Computed values

| compound | space group | case | functional | remark | result |
|---|---|---|---|---|---|
| single Ga adatom on θ-TaN(0001) carrying a complete NH layer on the next N sites | - | - | transition-state theory on RPBE with rev-vdW-DF2's prefactor | the same calculation in r2SCAN+rVV10 missed its lab check on barriers; an idealized termination | adatom hop rate per path along the easy diffusion direction at 25 °C 4.3e+10 s⁻¹; adatom hop rate per path along the easy diffusion direction at 100 °C 9.8e+10 s⁻¹ |
| breaking of the Ti-O bond in a cluster model of TiO2, Ti(OH)3-OTi(OH)3, on reaction with HF2⁻ in the aqueous phase | - | 1 extra explicit water, etchant concentration 1 mol dm⁻³, route on which the metal binds the new group first | ωB97M-V/C-PCM//B3LYP-D4 | this method missed its lab check; the change with temperature is unreliable; the metal has fewer neighbors than in many solids, so may react far more easily than its film; the metal may hold too few waters; with so few waters the barrier may be far off; ωB97M-V's barriers on metals are below measured ones; forms with a further bridge, which can be much lower, were left out | log10(k_Eyring/s⁻¹) per bond at 80 °C with 1 mol/L etchant 4.5 |
| amorphous multicomponent oxide with In, Ga and Zn cations in a mole ratio of 5:1:6 | - | Zn atom (bonded to 5 O; to 6 O without the defect; 2.72 Å from the defect) at an O vacancy with one H 2.6 Å away (charge -1; as H on metal; the missing O was bonded to 2 In and 2 Zn; the metals nearest to the vacant site are In at 1.6 Å, In at 1.9 Å, Zn at 2.6 Å, Zn at 2.7 Å and Zn at 2.9 Å) | LAK on r2SCAN geometries | such values missed their lab check; a learned potential made the glass; it may ionize in a larger cell; metals trap two of the electrons, and in HSE06 such forms are almost never as stable as charge +1 | C_Q(⁶⁷Zn) -23.9 MHz |
| the second intermediate in the aqueous oxidation of the Al-P bond of AlCl2(H2O)-PH2 (a cluster model of AlP) by H2O2 | - | 3 further explicit waters, etchant at 1 mol/L, multistep oxidation; at this point: with the bond whole and a new group other than water on the metal | B3LYP-D4/C-PCM | - | distance between the central Al and the leaving P 2.590 Å |
| As substituting for Si at the coincidence interface of tetragonal MoSi2(110) with Ru(0001) | - | one solute atom per 1.24 nm², matched at 7:19 surface cells, rotated by 4.2°, Ru strained by 1.6% and 1.3% | r2SCAN | not checked against measurements; an idealized interface, with no sites tried inside the Ru; the conductor would break within itself first | ΔE_seg (substitutional in bulk MoSi2 → Ru fracture surface, negative means binding) -1.96 eV |
| thermal ALD of Ru on Ru(0001) from Ru(Me-amd)2(CO)2, then O3, then H2 | - | doses: 10 Pa for 2 s then 100 Pa for 10 s then 100 Pa for 10 s, with 5 s purges, Me-amd: N,N'-dimethylacetamidinate | a mean-field microkinetic model on optB88-vdW//rev-vdW-DF2 (worse than guessing on published processes) | this model missed its lab check; the precursor already loosens a ligand as it lands; the model has no sink for the precursor's carbon, so any that stays limits growth; self-limited growth | net Ru growth per cycle at 200 °C 0.62 atoms/nm² |
| chlorine-passivated Si0.5Ge0.5(100)-2×1 surface (one Cl on each dimer atom) | - | C atom (in CH3; bonded to 3 H, and to Si of the surface) of reacted AlMe2Cl (split into CH3AlCl2 (with Cl from the slab, on Cl) and CH3 (on Si)), surface coverage 0.82 nm⁻² | r2SCAN ΔSCF on r2SCAN+rVV10 geometries | its lab check passed, but had no case like this; one random arrangement of the alloy; other products may be lower | C 1s BE (vs. E_vac of the adsorbate-free surface, one-point calibration to experiment) 288.99 eV |
| dimerized Si(100) slab (2×1 reconstruction, one terminal H per dimer atom) | - | those unreacted Si-H bonds that were held in place (5 per cell) around the step Si-H* + Hf(NEt2)4 → Si-Hf(NEt2)3* + HNEt2, supercell cross-section 1.2 nm² | finite-field PBEsol | not checked against measurements; each bond is taken as a local mode | sum of the infrared intensities of their stretching vibrations before the step, for light polarized along the surface normal 68 km/mol |
| a free-standing (001) film of 6 cation layers cut from antipolar orthorhombic (Pbca) ZrO2 | - | indexed on a 10.1 × 5.3 × 5.1 Å cell, bare, doped with 1 Ge for Zr per 53 Å² cell, dopants in the second cation layer | r2SCAN+rVV10 | not checked against measurements | ECN_av(Ge) 4.8; mean germanium bond length ⟨d⟩ 1.834 Å; ⟨q_Bader⟩ of Ge 2.50 e; bond-vector change averaged over bonds far from the dopants 0.02 Å |
| short-circuited SrNbO3/KNbO3/SrNbO3 (001) capacitor with a tetragonal P4mm film and SrO-terminated electrodes | - | 17 cation planes thick, ending in NbO2, cubic perovskite SrNbO3 strained to fit the film, started as one domain, polarity named as it started | r2SCAN+rVV10 | not checked against measurements; the film split into two opposed domains, so its polarization and field are only means; sensitive to the k-mesh; carriers spilled into the film in r2SCAN+rVV10, so barriers and fields reflect a pinned band edge, not the interface; rough, as the potential in the film isn't linear | D-field in the middle of the film 12.6 μC/cm2 |
| CH3 adsorbed on Mo(110) precovered with 12.5 CO per nm² | - | 1.12 nm² cell | rev-vdW-DF2 | - | q_ads (Bader) -0.36 e; change in work function due to adsorption 0.20 eV; harmonic ν_max of the adsorbate 3015 cm⁻¹ |
| diamond-cubic Ge | - | Ga-vacancy complex (Ga_Ge–Va_Ge), at the measured lattice, charge 0, spin 1/2, about Cs symmetry, nucleus: Ga with 3 Ge at 2.42 to 2.43 Å, part of the defect, 3.98 Å from the atom with the most spin | HSE06 | sensitive to the k-mesh; the isotropic part lacks core polarization | isotropic hf interaction constant a of ⁶⁹Ga 5.97 MHz; Ga-69 dipolar hyperfine constant A_dip (A∥ = A_iso + 2A_dip) 0.86 MHz |
| amorphous multicomponent oxide with In, Ga and Zn cations in a mole ratio of 3:2:1 | - | In atom (bonded to 6 O; 3.00 Å from the defect) at interstitial H (charge -1; as H on metal; nearest metals Zn at 1.8 Å, In at 1.9 Å, Ga at 2.6 Å, Ga at 3.0 Å and In at 3.0 Å) | HSE06 on r2SCAN geometries | such values missed their lab check, which had only other elements; a learned potential made the glass; usually not the lowest form at this charge | C_Q(¹¹⁵In) -146 MHz |
| reaction H2* → 2 H* on Al-terminated NiAl(100) | - | - | rev-vdW-DF2 | - | d(H–H) at the saddle point for the bond being cleaved 0.83 Å; magnitude of the TS imaginary frequency with the slab atoms held fixed 191 cm⁻¹; Q_ads^TS (Bader, net) -0.27 e; ΔE_ZPE‡ for the forward reaction 0.00 eV |
| gaseous Hf(CF3)(NMe2)3⁻ | - | doublet, anion of: tris(dimethylamido)(trifluoromethyl)hafnium | ωB97X-D3(BJ) | the ion is at best metastable | zero-point energy 6.939 eV |
| NbAs | I41md | free-standing 1.73 nm thick (100) film, 10 atomic layers, 300 K, current along [001] | PBEsol + non-self-consistent spin-orbit coupling on rescaled r2SCAN geometries | not checked against measurements; functionals differ widely on its moments; very sensitive to the Fermi level | ballistic conductance per unit width at E − EF = -0.2 eV 2.19 G₀/nm; ballistic conductance per unit width at E − EF = -0.1 eV 1.88 G₀/nm; ballistic conductance per unit width at E − EF = +0.1 eV 3.34 G₀/nm; ballistic conductance per unit width at E − EF = +0.2 eV 3.60 G₀/nm |
| w-AlN | - | Hf substitutional on Al complexed with a native N interstitial (Hf_Al–N_i), charge +1, spin 1/2, about C1 symmetry, nucleus: N with 4 Al at 1.86 to 1.90 Å, 3.68 Å from the atom with the most spin, mean of 2 alike | DD-PBE0 on HSE06 geometries | - | isotropic ¹⁴N hfcc 6.09 MHz; ¹⁴N anisotropic hyperfine constant b (A∥ = a + 2b) 1.64 MHz; e²Qq/h (¹⁴N) -0.44 MHz; Voronoi spin population of the atom 0.029 electrons |
| NbP | I41md | free-standing 0.66 nm thick (112) film, 6 atomic layers, unlike faces with the top one Nb-terminated, with 3.4 F atoms/nm² adsorbed in an ordered layer on the top face | r2SCAN | magnetic here, unlike the bulk, perhaps spuriously | relaxed interlayer spacing d_1,2 (layers numbered from the top) 0.197 Å; relaxed interlayer spacing d_2,3 (layers numbered from the top) 1.910 Å; relaxed interlayer spacing d_3,4 (layers numbered from the top) 0.355 Å |
| Mn_6 cluster on β-Si3N4(10-10) with 4.5 NH2 and 4.5 NH groups per nm² | - | before reaction with the surface | HSE06+D3(BJ)//r2SCAN+rVV10 | the same calculation in r2SCAN+rVV10 missed its lab check; its magnetic state differs between methods; the flat form isn't level | heaped or upright minus flat-lying energy difference -1.88 eV |
| single Al atom adsorbed on Cu(110) at a biaxial strain of −1.5% | - | - | r2SCAN+rVV10 | not checked against measurements | ΔE_hop, easy direction 0.246 eV; activation energy for surface diffusion by hopping, second-lowest-barrier direction 1.171 eV; E_exch, barrier for swapping with a top-layer atom 0.217 eV |
| protonolysis reaction GeCl4(g) + CH3CH2OH(g) → GeCl3OCH2CH3(g) + HCl(g) | - | - | ωB97M-V//ωB97X-D3(BJ) | - | Eckart tunneling correction factor for the highest transition state at 100 °C 1.1; Eckart tunneling correction factor for the highest transition state at 200 °C 1.1; Eckart tunneling correction factor for the highest transition state at 300 °C 1; Eckart tunneling correction factor for the highest transition state at 400 °C 1 |
| (CH3)2NNH2 on Rh(111) in the presence of preadsorbed EtCp (1.9 ligands/nm²) | - | cell cross-section 1.57 nm^2 | rev-vdW-DF2 | - | d_min(N–Rh), adsorbate N to surface Rh 2.14 Å; r_max(C–N), adsorbate-internal bonds 1.48 Å; r(N–N) within the adsorbate 1.48 Å |
| amorphous multicomponent oxide with In, Ga and Zn cations in a mole ratio of 2:3:1 | - | Ga atom (bonded to 4 O and 1 H; to 4 O without the defect; 1.75 Å from the defect) at an O vacancy holding one H (charge +1; as H on metal; the missing O was bonded to 2 Ga and 1 Zn; nearest metals Ga at 1.7 Å, Zn at 2.2 Å, Ga at 2.2 Å, Zn at 2.8 Å and Ga at 3.2 Å) | HSE06 on r2SCAN geometries | such values missed their lab check; a learned potential made the glass; includes a lasting rearrangement of the glass | ⁷¹Ga quadrupolar coupling constant C_Q -18.6 MHz |
| reactant complex of the gas-phase abstraction Ru(chd)(CO)3 + F → Ru(cyclo[CH2CHCHCHCHCH])(CO)3 + HF | - | doublet; chd: 1,3-cyclohexadiene | PW6B95-D3(BJ)//ωB97X-D3(BJ) | not checked against measurements | H − H(separated reactants) at 298 K -222.9 kJ mol⁻¹ |
| Ga-Zn-O in the amorphous phase (Ga:Zn at. ratio 2:1) | - | O atom (bonded to 2 Ga and 1 Zn; 3.03 Å from the defect) at interstitial H (charge -1; as H on metal; nearest metals Ga at 1.6 Å, Zn at 1.8 Å, Zn at 3.0 Å, Ga at 3.4 Å and Ga at 3.4 Å) | HSE06 on r2SCAN geometries | such values missed their lab check; a learned potential made the glass; usually not the lowest form at this charge | ¹⁷O quadrupolar coupling constant C_Q 3.49 MHz |
| interstitial Si near the interface of SiO2 on Si(001) (model 3) | - | in amorphous SiO2, 0.2 Å from interface 1, coordinated by 2 O and 2 Si in charge state +2 and by 1 O and 2 Si in charge state 0 | HISS | one site in one model; the defect moves or rebonds away from this site; its depth differs with its charge; the same calculation in HSE06 missed its lab check | (+1/0) charge transition level above the Si VBM 0.41 eV |
| amorphous Ga-Zn oxide (Ga:Zn = 1:5) | - | O atom (bonded to 1 Ga and 3 Zn; 2.98 Å from the defect) at an O vacancy (charge 0; the missing O was bonded to 4 Zn; nearest metals Zn at 1.6 Å, Zn at 1.7 Å, Zn at 1.9 Å, Zn at 2.4 Å and Zn at 3.1 Å) | r2SCAN | such values missed their lab check; a learned potential made the glass; the sign means little, as η is near 1 | ¹⁷O quadrupolar coupling constant C_Q 2.91 MHz; electric field gradient asymmetry parameter 0.90 |
| transition state for the gas-phase ligand-exchange reaction PtF6 + SiH2Cl2 → PtClF5 + SiH2ClF | - | S = 1 pathway, step 1 of 2 | ωB97X-D3(BJ) | - | Si-F bond distance (bond that forms during the reaction) 1.71 Å; Mayer bond index of the Si-F bond that the reaction creates 0.76 |
| amorphous Ga-Zn oxide (Ga:Zn = 1:1) | - | O atom (neighbours Ga at 1.92 Å (which has 4 O), Ga at 1.92 Å (4 O), Zn at 2.04 Å (5 O), Zn at 2.08 Å (4 O)), defect-free, quenched sample 3 | LAK ΔSCF on r2SCAN geometries | not checked against measurements; a learned potential made the glass | O 1s binding energy relative to the average for oxygen in the defect-free film 0.39 eV |
| clean (10-10) surface of wurtzite ZnO | - | adsorbed product of the step N2H4 → NHNH2* + H* (N2H4 dissociates at a bond to H), surface coverage 0.75 nm⁻² | r2SCAN on r2SCAN+rVV10 geometries | the product may have lower forms | adsorption-induced vacuum level shift ΔE_vac (relative to the surface without adsorbate) -0.53 eV |
| gaseous Ti(NMe2)3(O2CH) | - | name: tris(dimethylamido)(formato)titanium | ωB97M-V//ωB97X-D3(BJ) | - | change in cation energy upon geometry optimization from the neutral structure -0.87 eV |
| wet-etch step in which NH2O⁻(aq) cleaves the Si-Si bond of SiH3-SiH3 (cluster model of Si) | - | plus 3 explicit H2O, etchant conc. 1 M, proceeding associatively | LC-ωPBE-D3(BJ)/SMD//B3LYP-D4 | this method missed its lab check; in ωB97M-V/SMD it lies below a neighboring minimum, so is no barrier from that side; the vibrations don't confirm a saddle | Gibbs energy of the second transition state relative to the separated reactants (Si-O forms and Si-Si breaks, 25 °C) 54.8 kJ/mol |